Simulation summary

When the gas-phase reaction [In(SiMe3)3]2 → 2 In(SiMe3)3 is calculated with ωB97M-V//PBE0-D3(BJ) (remark: not checked against measurements), the ΔH_diss(298 K) is 101.1 kJ/mol, the free energy change ΔG for the reaction at 298 K, 1 bar is 9 kJ/mol, the free energy change ΔG for the reaction at 500 K, 1 bar is -53 kJ/mol and the free energy change ΔG for the reaction at 700 K, 1 bar is -114 kJ/mol.

When the gas-phase reaction [Sc(OMe)3]2 → 2 Sc(OMe)3 is calculated with PBE0-D3(BJ) (remark: not checked against measurements), the ΔH_diss(298 K) is 249.6 kJ/mol and the ΔS(298 K, 1 bar) for the reaction is 216 J/(mol K).

We ran r2SCAN+rVV10//PBE0-D3(BJ) on the gas-phase reaction Cu3I3 → 3 CuI (remark: not checked against measurements) and found that its dissociation enthalpy ΔH_diss at 298 K is 573.7 kJ/mol.

When the gas-phase reaction [La(NHMe)3]2 → 2 La(NHMe)3 is calculated with ωB97M-V//PBE0-D3(BJ) (remark: not checked against measurements), the ΔH_diss(298 K) is 198.6 kJ/mol, the free energy change ΔG for the reaction at 298 K, 1 bar is 153 kJ/mol, the free energy change ΔG for the reaction at 500 K, 1 bar is 117 kJ/mol and the free energy change ΔG for the reaction at 700 K, 1 bar is 82 kJ/mol.

We ran ωB97M-V//PBE0-D3(BJ) on the gas-phase reaction [SiCl2]2 → 2 SiCl2 (remark: not checked against measurements) and found that its ΔH_diss(298 K) is 76.1 kJ/mol, its free energy change ΔG for the reaction at 298 K, 1 bar is 30 kJ/mol, its free energy change ΔG for the reaction at 500 K, 1 bar is -3 kJ/mol and its free energy change ΔG for the reaction at 700 K, 1 bar is -36 kJ/mol.

When the gas-phase reaction [V(OiPr)4]2 → 2 V(OiPr)4 is calculated with ωB97M(2)//PBE0-D3(BJ) (remark: not checked against measurements; a ground state's spin is unsure), the ΔH_diss(298 K) is 109.8 kJ/mol.

When the gas-phase reaction Al2H2(CH3)4 → 2 AlH(CH3)2 is calculated with CCSD(T)//PBE0-D3(BJ) (remark: not checked against measurements), the dissociation enthalpy ΔH_diss at 298 K is 144.8 kJ/mol.

We ran ωB97M(2)//PBE0-D3(BJ) on the gas-phase reaction [BH2F]2 → 2 BH2F (remark: not checked against measurements) and found that its ΔH_diss(298 K) is 57.6 kJ/mol.

We ran CCSD(T)//PBE0-D3(BJ) on the gas-phase reaction [YF3]2 → 2 YF3 (remark: not checked against measurements) and found that its ΔH_diss(298 K) is 265.0 kJ/mol.

We ran ωB97M-V//PBE0-D3(BJ) on the gas-phase reaction [V(CF3)4]2 → 2 V(CF3)4 (remark: not checked against measurements; a ground state's spin is unsure) and found that its ΔH_diss(298 K) is 25.0 kJ/mol, its free energy change ΔG for the reaction at 298 K, 1 bar is -40 kJ/mol, its free energy change ΔG for the reaction at 500 K, 1 bar is -83 kJ/mol and its free energy change ΔG for the reaction at 700 K, 1 bar is -123 kJ/mol.

When the gas-phase reaction [Sr(OtBu)2]2 → 2 Sr(OtBu)2 is calculated with PBE0-D3(BJ) (remark: not checked against measurements), the ΔH_diss(298 K) is 256.4 kJ/mol and the ΔS(298 K, 1 bar) for the reaction is 243 J/(mol K).

When the gas-phase reaction [MoBr4]2 → 2 MoBr4 is calculated with ωB97M-V//PBE0-D3(BJ) (remark: not checked against measurements; a ground state's spin is unsure), the ΔH_diss(298 K) is 44.6 kJ/mol, the free energy change ΔG for the reaction at 298 K, 1 bar is -6 kJ/mol, the free energy change ΔG for the reaction at 500 K, 1 bar is -43 kJ/mol and the free energy change ΔG for the reaction at 700 K, 1 bar is -78 kJ/mol.

When the gas-phase reaction [Sr(acac)2]2 → 2 Sr(acac)2 (acac: acetylacetonato) is calculated with ωB97M(2)//PBE0-D3(BJ) (remark: not checked against measurements), the ΔH_diss(298 K) is 180.2 kJ/mol.

When the gas-phase reaction [B(OMe)3]2 → 2 B(OMe)3 is calculated with CCSD(T)//PBE0-D3(BJ) (remark: not checked against measurements; the dimer is a loose pair), the ΔH_diss(298 K) is 24.8 kJ/mol.

We ran CCSD(T)//PBE0-D3(BJ) on the gas-phase reaction [Mg(CF3)2]2 → 2 Mg(CF3)2 (remark: not checked against measurements; a species has a lower, rearranged form) and found that its ΔH_diss(298 K) is 206.6 kJ/mol.

We ran CCSD(T)//PBE0-D3(BJ) on the gas-phase reaction [Zn(NHMe)2]2 → 2 Zn(NHMe)2 (remark: not checked against measurements) and found that its ΔH_diss(298 K) is 162.1 kJ/mol.